{"formula": "the reaction CH3CH2CH2* → CH3CH2CH* + H* on Mo(321)", "xc": "r2SCAN+rVV10//rev-vdW-DF2", "remark": "not checked against measurements", "reaction energy relative to isolated adsorbed species, without coadsorbate interactions [eV]": -0.17}
{"formula": "formation of cyclo[C(CHC)CH(O)CCHCHCH]* and H* from cyclo[C(CHC)CH(O)CHCHCHCH]* on the Ru(10-15) facet", "xc": "optB88-vdW//rev-vdW-DF2", "remark": "not checked against measurements", "reaction energy relative to isolated adsorbed species, without coadsorbate interactions [eV]": 0.52}